{"formula": "ordered In0.5Al0.5Te", "sg": "R3m", "xc": "LDA", "remark": "doubtful: it includes the strain energy of another functional's geometry", "energy relative to the I4/mcm phase [meV per atom]": 34.65}
{"formula": "CdI2-type silicon disulfide", "sg": "P-3m1", "xc": "RPA@r²SCAN", "energy relative to the I4/mcm phase [meV per atom]": 73.24}